Computed values

Sb_Si substitutional impurity at the PtSi(001)∥Si(001) interface, 0.84×10¹⁴ atoms/cm² by r2SCAN meta-GGA (remark: the reference site may not be converged; an idealized interface; this method failed its lab check) -> segregation energy (from the interior of Si) -1.09 eV, segregation energy (from the interior of PtSi) -1.74 eV, partition energy (inside PtSi less inside Si) 0.65 eV
iron(100)/copper disulfide (100) interface by r2SCAN+rVV10 -> work of separation 3.09 J/m², shortest distance across 2.29 Å, contact potential -1.47 eV
lanthanum yttrium oxide (100)/Ba2ZnO3(001) heterostructure by r2SCAN+rVV10 with HSE06 band edges -> valence offset (film less substrate) 0.04 eV, conduction offset (film less substrate) 1.92 eV
silver(110)/zinc metavanadate (001) interface by r2SCAN+rVV10 (remark: this method failed a lab check: work of separation) -> work of separation 0.72 J/m²